Computed values

transition-state theory on optB88-vdW//r2SCAN+rVV10 predicts that the reaction MoOCl4* + H2 → MoHOCl3* + HCl on amorphous Al2O3 with 7.2 OH per nm², carrying the product of MoCl5 → MoCl4* + Cl* (with one of the surface's O pulled off it and onto the Mo in the product's settled form, so that the unit has no bond to the surface) (1.11 nm² cell, gas at 10 Pa) (remark: not checked against measurements; one patch of a glass that a learned potential made; the precursor's own reaction is doubtful; the slab has a lower form) has a lg(r$_{net}$ / s⁻¹) per site, competing pathways excluded, T = 150 °C of -10.8, a lg(r$_{net}$ / s⁻¹) per site, competing pathways excluded, T = 250 °C of -7.7, a lg(r$_{net}$ / s⁻¹) per site, competing pathways excluded, T = 350 °C of -5.8 and a lg(r$_{net}$ / s⁻¹) per site, competing pathways excluded, T = 450 °C of -4.5.

transition-state theory on HSE06-D3(BJ)//r2SCAN+rVV10 gives the reaction C2H3O2* + H2O → AcOH + OH* at a full inhibitor layer of acetic acid (bound by AcOH + OH* → C2H3O2* + H2O; 3.9 per nm²) on amorphous Ta$_2$O$_5$ with 4.7×10¹⁴ OH/cm² (1.27 nm² surface unit cell, gas-phase pressure of 10 Pa) (remark: r2SCAN+rVV10 missed its lab check on layers' densities and losses; includes a rearrangement of the surface; one patch of a glass that a learned potential made; the loss may only thin the layer; the reference surface relaxed to a lower form; the slab has a lower form) a lg(r$_{net}$ / s⁻¹) per site, competing pathways excluded, T = 150 °C of -1.1, a lg(r$_{net}$ / s⁻¹) per site, competing pathways excluded, T = 250 °C of 0.1, a lg(r$_{net}$ / s⁻¹) per site, competing pathways excluded, T = 350 °C of 0.9 and a lg(r$_{net}$ / s⁻¹) per site, competing pathways excluded, T = 450 °C of 1.4.

transition-state theory on optB88-vdW//r2SCAN+rVV10 gives the reaction [O]* + Mo(CO)6 → [O]Mo(CO)5* + CO at a full inhibitor layer of CF3COOH (bound by CF3COOH → C2OF3* + O* + ½ H2; 3.4 per nm²), less one molecule per cell, on clean (110) facet of W (1.48 nm² surface unit cell, gas-phase pressure of 10 Pa) (remark: not checked against measurements; an upper limit; with estimated vibrations) a lg(r$_{net}$ / s⁻¹) per site, competing pathways excluded, T = 150 °C of 3.2, a lg(r$_{net}$ / s⁻¹) per site, competing pathways excluded, T = 250 °C of 3.1 and a lg(r$_{net}$ / s⁻¹) per site, competing pathways excluded, T = 350 °C of 3.0.

transition-state theory on rev-vdW-DF2//r2SCAN+rVV10 gives the reaction Hf(NMe2)4 → C8H23HfN4* + H* (by C-H scission, with the H going to the surface's O; Hf(NMe2)4 = tetrakis(dimethylamido)hafnium) on 0.50 ML O/Mo(110) in the (2×1) phase (3-fold hollow sites) (1.12 nm² surface unit cell, gas-phase pressure of 10 Pa) (remark: this method missed its lab check on sticking probabilities; crowded by its periodic images; other bonds change too; the adsorbed molecule has a nearly broken bond; the product can fall back, so it assumes a further step that takes 1 s; with estimated vibrations) a lg(r$_{net}$ / s⁻¹) per site, competing pathways excluded, T = 150 °C of -10.5, a lg(r$_{net}$ / s⁻¹) per site, competing pathways excluded, T = 250 °C of -8.6, a lg(r$_{net}$ / s⁻¹) per site, competing pathways excluded, T = 350 °C of -7.3 and a lg(r$_{net}$ / s⁻¹) per site, competing pathways excluded, T = 450 °C of -7.9.

transition-state theory on HSE06-D3(BJ)//r2SCAN+rVV10 predicts that the reaction O-H* + SiMe2(tBu)(NMe2) → O-SiMe2(tBu)* + HNMe2 (SiMe2(tBu)(NMe2) = (tert-butyl)(dimethylamino)dimethylsilane) on amorphous SiO2 with 4.1 OH per nm² (1.45 nm² cell, gas at 10 Pa) (remark: r2SCAN+rVV10 missed its lab check on sticking probabilities; a lower path may exist; one patch of a glass that a learned potential made; the slab has a lower form) has a lg(r$_{net}$ / s⁻¹) per site, competing pathways excluded, T = 150 °C of -1.2, a lg(r$_{net}$ / s⁻¹) per site, competing pathways excluded, T = 250 °C of -1.6, a lg(r$_{net}$ / s⁻¹) per site, competing pathways excluded, T = 350 °C of -1.9 and a lg(r$_{net}$ / s⁻¹) per site, competing pathways excluded, T = 450 °C of -2.0.

transition-state theory on r2SCAN+rVV10 predicts that the reaction [C6H15O3Si]* + MoO2Cl2 → Cl* + [C6H15O3Si]MoO2Cl* at a full inhibitor layer of trimethoxy(propyl)silane (bound by Si(nPr)(OMe)3 → SiC6H15O3* + ½ H2; 1.9 per nm²) on bare Ru(0001) (1.57 nm² cell, gas at 10 Pa) (remark: not checked against measurements; from a constrained structure, not a true saddle; other bonds change too; the adsorbed precursor is ionized, so this holds only at about one per cell; the product can fall back, so it assumes a further step that takes 1 s; the top may be a constrained point on the way into the layer; with estimated vibrations) has a lg(r$_{net}$ / s⁻¹) per site, competing pathways excluded, T = 250 °C of -0.5, a lg(r$_{net}$ / s⁻¹) per site, competing pathways excluded, T = 400 °C of -3.4 and a lg(r$_{net}$ / s⁻¹) per site, competing pathways excluded, T = 550 °C of -5.2.

transition-state theory on rev-vdW-DF2//r2SCAN+rVV10 predicts that the reaction O-H* + HfCp2Me2 → O-Hf(C5H5)2Me* + CH4 (HfCp2Me2 = bis(cyclopentadienyl)dimethylhafnium) at a full inhibitor layer of bis(dimethylamino)dimethylsilane (bound by SiMe2(NMe2)2 + H* → SiC4H12N* + C2H7N; 1.7 per nm²), less one molecule per cell, on amorphous HfO$_2$ with 6.7×10¹⁴ OH/cm² (1.19 nm² surface unit cell, gas-phase pressure of 10 Pa) (remark: not checked against measurements; one patch of a glass that a learned potential made; with estimated vibrations) has a lg(r$_{net}$ / s⁻¹) per site, competing pathways excluded, T = 150 °C of -4.3, a lg(r$_{net}$ / s⁻¹) per site, competing pathways excluded, T = 250 °C of -4.1 and a lg(r$_{net}$ / s⁻¹) per site, competing pathways excluded, T = 350 °C of -3.9.

transition-state theory on HSE06-D3(BJ)//r2SCAN+rVV10 gives the reaction N-H* + Ru(EtCp)(dmpd) → N-Ru(EtCp)* + Hdmpd (Ru(EtCp)(dmpd) = (2,4-dimethylpentadienyl)(ethylcyclopentadienyl)ruthenium) at a full inhibitor layer of butanal (bound by butanal → C4H8O*; 0.9 per nm²) on amorphous Si3N4 with 4.3 NH2 and 4.3 NH per nm² (1.16 nm² cell, gas at 10 Pa) (remark: not checked against measurements; crowded by its periodic images; from a constrained structure, not a true saddle; its edge-sharing tetrahedra may be unusually reactive; one patch of a glass that a learned potential made; the slab has a lower form; with estimated vibrations) a lg(r$_{net}$ / s⁻¹) per site, competing pathways excluded, T = 150 °C of -8.5, a lg(r$_{net}$ / s⁻¹) per site, competing pathways excluded, T = 250 °C of -7.0 and a lg(r$_{net}$ / s⁻¹) per site, competing pathways excluded, T = 350 °C of -6.0.

transition-state theory on r2SCAN+rVV10 gives the reaction [CH3O]* + Ru(EtCp)2 → EtCp* + [CH3O]Ru(EtCp) (Ru(EtCp)2 = bis(ethylcyclopentadienyl)ruthenium) at a full inhibitor layer of trimethoxy(propyl)silane (bound by Si(nPr)(OMe)3 → SiC5H13O2* + CH3O*; 1.7 per nm²) on bare TiN(100) slab (1.78 nm² surface unit cell, gas-phase pressure of 10 Pa) (remark: not checked against measurements; from a constrained structure, not a true saddle; its electronic state is in doubt; the final products' energy is unknown; with estimated vibrations) a lg(r$_{net}$ / s⁻¹) per site, competing pathways excluded, T = 150 °C of -65.8, a lg(r$_{net}$ / s⁻¹) per site, competing pathways excluded, T = 250 °C of -53.4 and a lg(r$_{net}$ / s⁻¹) per site, competing pathways excluded, T = 350 °C of -45.0.

transition-state theory on rev-vdW-DF2//r2SCAN+rVV10 gives the reaction RuO4 → RuO3* + O* at a full inhibitor layer of acetylacetone (enol) (bound by Hacac → C5H7O2* + ½ H2; 2.7 per nm²) on clean (111) facet of Cu (1.48 nm² surface unit cell, gas-phase pressure of 10 Pa) (remark: not checked against measurements; the inhibitors move aside, over an unknown barrier; the product can fall back, so it assumes a further step that takes 1 s; with estimated vibrations) a lg(r$_{net}$ / s⁻¹) per site, competing pathways excluded, T = 150 °C of -6.7, a lg(r$_{net}$ / s⁻¹) per site, competing pathways excluded, T = 250 °C of -5.3 and a lg(r$_{net}$ / s⁻¹) per site, competing pathways excluded, T = 350 °C of -4.3.